Computed values

interstitial C at the asymmetric 48.9° Σ51 (1 -4 0)/(-10 -2 7) grain boundary in bcc Mo, MLFF-screened site, rank 50 out of 123 counting from the most stable, areal solute concentration 0.81 atoms/nm²
functional: PBEsol + Landauer transport
remark: the same calculation in r2SCAN missed its lab check on pure metals' clean boundaries
specific resistance added to the clean boundary's: 0.019 fΩ m²
specific resistance: 1.00 fΩ m²
mean electron reflection probability (incident from the (1 -4 0) grain): 56.7 %
mean electron reflection probability (incident from the (-10 -2 7) grain): 54.5 %
Landauer conductance per area: 0.5558 ×10¹⁵ S/m²

EtSH adsorbed on fluorinated α-Al2O3(0001), with 15.3 bridging F per nm², adsorbed as the whole molecule, 0.73 per square nanometre
functional: r2SCAN+rVV10
deformation energy of the surface: 0.01 eV
deformation energy of the adsorbate: 0.00 eV
interaction energy of the deformed adsorbate and surface: -0.29 eV
nonlocal dispersion term of the adsorption energy: -0.20 eV